According to CCSD(T)//PBE0-D3(BJ), the gas-phase reaction VCl3(NEt2) → VCl3 + NEt2 (remark: not checked against measurements; the program warned about an electronic state) has an enthalpy of bond dissociation at 298 K of 312.9 kJ/mol.